| formula | functional | remark | defect segregation energy with respect to bulk TiN (negative = bound) [eV] |
|---|---|---|---|
| diffusion of the N self-interstitial along the Σ5 (210)[001] symmetric tilt grain boundary in rock-salt TiN | RPBE | not checked against measurements | -3.63 |